DFT results

crystal	space group	system	method	length of lattice vector a [Å]	theoretical density [g/cm³]	average nearest-neighbor distance [Å]	minimum first-shell distance around Pb [Å]	d$_{max}$ from Pb to its first coordination shell [Å]	mean lateral strain ε$_{lat}$ [%]	experiment
cubic CsPbBr$_3$	Pm$\bar{3}$m	uniaxially strained by -0.8% along [111]	DFT-r2SCAN	5.940	4.593	3.213	2.970	2.970	0.319	unstrained CsPbBr3 (cubic perovskite, Pm-3m): a = 5.874 Å; unstrained CsPbBr3 (orthorhombic, Pnma): density 4.87 g/cm³ (300 K)